r2SCAN+rVV10 gives Rh3ScB2 in P6/mmm a D_calc of 8.34 g/cm^3, a decomposition energy (negative if stable) of 25 meV atom⁻¹, a cohesive energy of 6.41 eV/atom and a DOS(EF) of 0.36 per eV per atom.
r2SCAN+rVV10 gives LiBiSe2 in I41/amd a D_calc of 6.45 g/cm^3, a decomposition energy (negative if stable) of 27 meV atom⁻¹ and a cohesive energy of 3.19 eV/atom.
r2SCAN gives AlLuLa2 in Cmcm a D_calc of 6.91 g/cm^3, a decomposition energy (negative if stable) of 48 meV atom⁻¹, a cohesive energy of 4.15 eV/atom and a DOS(EF) of 1.07 per eV per atom.
r2SCAN+rVV10 predicts that CrSiSe3 in P312 has a D_calc of 4.88 g/cm^3, a decomposition energy (negative if stable) of 181 meV atom⁻¹, a cohesive energy of 3.82 eV/atom and a DOS(EF) of 0.38 per eV per atom.
r2SCAN+rVV10 predicts that PbI2 in Pnma has a D_calc of 5.90 g/cm^3, a decomposition energy (negative if stable) of 20 meV atom⁻¹ and a cohesive energy of 2.72 eV/atom. Experimentally, PbI2 (P-3m1) has a density of 6.16 g/cm³ (specific gravity) and a cohesive energy of 1.97 eV per atom.
r2SCAN predicts that ordered K0.5Na0.5AgCl2 in Pmmm has a D_calc of 3.72 g/cm^3 and a cohesive energy of 2.98 eV/atom.
r2SCAN predicts that Au3RbSe2 in P-3m1 has a D_calc of 7.78 g/cm^3, a decomposition energy (negative if stable) of -23 meV atom⁻¹ and a cohesive energy of 3.18 eV/atom.
r2SCAN predicts that Ba4TlGa in P4/mmm has a D_calc of 4.94 g/cm^3 and a cohesive energy of 2.53 eV/atom.
r2SCAN predicts that CaHCl in P-6m2 has a D_calc of 2.48 g/cm^3, a decomposition energy (negative if stable) of 81 meV atom⁻¹ and a cohesive energy of 3.57 eV/atom. In experiments on CaHCl (PbClF type, P4/nmm), the density is 2.45 g/cm³ (298 K).
r2SCAN+rVV10 gives ordered K1.5Na0.5AuAs in P21/m a D_calc of 5.27 g/cm^3, a decomposition energy (negative if stable) of 15 meV atom⁻¹ and a cohesive energy of 2.78 eV/atom.
r2SCAN gives ScRh5Ge3 in P63/m a D_calc of 9.35 g/cm^3, a decomposition energy (negative if stable) of 51 meV atom⁻¹, a cohesive energy of 5.45 eV/atom and a DOS(EF) of 0.41 per eV per atom.
r2SCAN+rVV10 gives CuLiS in Cmcm a D_calc of 3.73 g/cm^3, a decomposition energy (negative if stable) of 135 meV atom⁻¹ and a cohesive energy of 3.67 eV/atom.
r2SCAN predicts that Li2Ra2MoO6 in R-3m has a D_calc of 7.12 g/cm^3, a decomposition energy (negative if stable) of -14 meV atom⁻¹ and a cohesive energy of 5.14 eV/atom.
r2SCAN predicts that Au3PtMgLi3 in R-3m has a D_calc of 11.50 g/cm^3, a decomposition energy (negative if stable) of 68 meV atom⁻¹ and a DOS(EF) of 0.19 per eV per atom.
r2SCAN+rVV10 predicts that ZnK2Br4 in P21 has a D_calc of 3.43 g/cm^3, a decomposition energy (negative if stable) of -18 meV atom⁻¹ and a cohesive energy of 2.95 eV/atom.
r2SCAN gives CuBa2LiP2 in Pnma a D_calc of 4.60 g/cm^3, a decomposition energy (negative if stable) of 14 meV atom⁻¹ and a cohesive energy of 3.70 eV/atom.
r2SCAN gives NaLiZnS2 in P3m1 a D_calc of 2.91 g/cm^3, a decomposition energy (negative if stable) of -14 meV atom⁻¹ and a cohesive energy of 3.26 eV/atom. Experimentally, NaLiZnS2 (P-3m1) has a density of 2.885 g/cm³ (calculated from X-ray cell).
r2SCAN predicts that AuCo3N in Pm-3m has a D_calc of 11.51 g/cm^3, a decomposition energy (negative if stable) of 23 meV atom⁻¹, a cohesive energy of 4.46 eV/atom and a DOS(EF) of 0.36 per eV per atom.
r2SCAN gives AcB2C2 in I4/mcm a D_calc of 7.26 g/cm^3, a decomposition energy (negative if stable) of -47 meV atom⁻¹, a cohesive energy of 6.65 eV/atom and a DOS(EF) of 0.14 per eV per atom.
r2SCAN predicts that ordered Rb0.5Li1.5S in C2/m has a D_calc of 2.28 g/cm^3, a decomposition energy (negative if stable) of 41 meV atom⁻¹ and a cohesive energy of 3.31 eV/atom.
r2SCAN predicts that PtMgGe in F-43m has a D_calc of 8.81 g/cm^3, a decomposition energy (negative if stable) of 31 meV atom⁻¹, a cohesive energy of 4.37 eV/atom and a DOS(EF) of 0.43 per eV per atom.
r2SCAN gives Sn5AlSr2 in P4/mmm a D_calc of 6.01 g/cm^3, a decomposition energy (negative if stable) of 158 meV atom⁻¹, a cohesive energy of 3.23 eV/atom and a DOS(EF) of 0.49 per eV per atom.
r2SCAN gives Ag5CaP in I4/mmm a D_calc of 7.76 g/cm^3, a decomposition energy (negative if stable) of 57 meV atom⁻¹, a cohesive energy of 3.15 eV/atom and a DOS(EF) of 0.32 per eV per atom.
r2SCAN+D4 predicts that NOBrF6 in P1 has a D_calc of 2.84 g/cm^3.